First-principles data

When Ag7Cd in Fmmm is calculated with PET-OMAD-S (machine-learned potential), the volume per atom is 17.0 Å3/atom.